Simulation summary

Within LDA, the (11-20) surface of BiCsSTe (R3m) (film 10.9 angstroms in thickness) is found to have a conduction band minimum below the vacuum level of 2.84 eV.